Computed values

Compound & Space group & Theory & Volumetric mass density [g cm⁻³] & ΔE vs. competing phases [meV/atom] & D(E$_{F}$) [per eV per atom] \\
\hline
Dy-Zn-Ga compound DyZnGa & #62 & r²SCAN & 8.38 & 29 & 0.36 \\